Q: What does SevenNet-l3i5+D3(BJ) (machine-learned potential) give for Hg1 Mg3 Te4 (Amm2, No. 38) (-2% [001] uniaxial strain)?
A: The strain-induced change in total energy is 0.671 meV per atom and the σ (uniaxial, tension positive) is -0.311 GPa.

Task: estimate the MACE-MPA-0 (machine-learned potential) result for CaBi2HfO6 (R3) (-3.6% biaxial strain in the (0001) plane, other dimensions held).
Answer: strain-induced change in total energy 38.78 meV per atom and average in-plane stress (σ_xx + σ_yy)/2 (tensile > 0) -12.54 GPa

Task: estimate the PET-OMat-S (machine-learned potential) result for B3P2Sb (P3m1) (+0.5% biaxial strain in the (0001) plane).
Answer: strain-induced change in total energy 0.687 meV per atom and average in-plane stress (σ_xx + σ_yy)/2 (tensile > 0) 1.571 GPa

Task: estimate the r²SCAN result for Ca1 Cs1 P1 (P4/nmm, No. 129) (biaxial ε_∥ = -1%, (001) plane).
Answer: strain-induced change in total energy 1.030 meV per atom and average in-plane stress (σ_xx + σ_yy)/2 (tensile > 0) -0.478 GPa

Task: estimate the AM05 result for beta-SiC ((110) in-plane biaxial strain of +1.5%, no out-of-plane cell relaxation).
Answer: strain-induced change in total energy 8.151 meV per atom and average in-plane stress (σ_xx + σ_yy)/2 (tensile > 0) 8.266 GPa

Task: estimate the r²SCAN result for CdHgZn2Te4 (Cm) (+1% uniaxial strain along [100]).
Answer: strain-induced change in total energy 0.608 meV per atom and σ (uniaxial, tension positive) 0.615 GPa

Task: estimate the GFN1-xTB (tight binding) result for Sn3Ge8Pb (P3m1) (-1.5% biaxial strain in the (11-20) plane).
Answer: strain-induced change in total energy 3.156 meV per atom and average in-plane stress (σ_xx + σ_yy)/2 (tensile > 0) -0.969 GPa

Task: estimate the MACE-MPA-0 (machine-learned potential) result for CrCuTe4 (P2/m) (+3% biaxial strain in the (100) plane, other dimensions held).
Answer: strain-induced change in total energy 11.15 meV per atom and average in-plane stress (σ_xx + σ_yy)/2 (tensile > 0) 2.095 GPa

Task: estimate the optPBE-vdW result for Br4 K2 Na1 Rb1 (P2/m, No. 10) (biaxial ε_∥ = -1.5%, (001) plane).
Answer: strain-induced change in total energy 1.309 meV per atom and average in-plane stress (σ_xx + σ_yy)/2 (tensile > 0) -0.342 GPa

Q: What does GGA-PBEsol give for wurtzite GaN (P63mc) (+2% biaxial strain in the (10-10) plane)?
A: The strain-induced change in total energy is 9.858 meV per atom and the average in-plane stress (σ_xx + σ_yy)/2 (tensile > 0) is 7.339 GPa.

Q: What does MACE-MPA-0 (machine-learned potential) give for tetragonal zircon BiVO4 (I4_1/amd, No. 141) ((001) in-plane biaxial strain of +1.6%, no out-of-plane cell relaxation)?
A: The strain-induced change in total energy is 4.623 meV per atom and the average in-plane stress (σ_xx + σ_yy)/2 (tensile > 0) is 2.924 GPa.

Q: What does r²SCAN give for Rb4KH5 (R-3m) (-2% biaxial strain in the (0001) plane)?
A: The strain-induced change in total energy is 1.682 meV per atom and the average in-plane stress (σ_xx + σ_yy)/2 (tensile > 0) is -0.530 GPa.

Task: estimate the GGA-PBEsol result for CdP2 (Pna21) (+1.2% biaxial strain in the (001) plane).
Answer: strain-induced change in total energy 2.061 meV per atom and average in-plane stress (σ_xx + σ_yy)/2 (tensile > 0) 1.197 GPa

Q: What does r²SCAN give for Fr1 In1 O2 (I-42d, No. 122) (+2% [100] uniaxial strain)?
A: The strain-induced change in total energy is 1.749 meV per atom and the σ (uniaxial, tension positive) is 1.319 GPa.

Q: What does B1WC give for delafossite AgAlO2 (R-3m, No. 166) (biaxial ε_∥ = +0.8%, (10-10) plane)?
A: The strain-induced change in total energy is 1.669 meV per atom and the average in-plane stress (σ_xx + σ_yy)/2 (tensile > 0) is 3.522 GPa.

Q: What does r²SCAN give for Ge2 Si1 (I4_1/amd, No. 141) (biaxial ε_∥ = -1%, (110) plane)?
A: The strain-induced change in total energy is 2.336 meV per atom and the average in-plane stress (σ_xx + σ_yy)/2 (tensile > 0) is -1.620 GPa.